Crystal  System  Functional  Kinetic energy of the SiH along the normal (at 107.41 fs) [eV]
initially bare Si(111), with adatoms and rest atoms (2×2), then modified (added H: 2.6 per nm²)  recoil ejection of SiH from the surface, 8.937 eV center-of-mass recoil of SiH along the outward normal, with its Si atom 2.86 Å below the highest atom and 3 Si-Si bonds to the substrate, cell area 1.54 nm², T = 0 K, one trajectory  r2SCAN molecular dynamics  0.32